Ti2MnPt2PdAl2 [P-4m2, no. 115], neutral Pt-on-Pd antisite (PtPd), 32 atoms per supercell by optB88-vdW => density of electronic states g(E) within roughly 0.4 eV on either side of the Fermi level 0.547 states/eV per atom